Computed values

compound  space group  functional  mean Fermi speed [10⁵ m/s]
Ag  Fm-3m  DFT (LDA)  13.84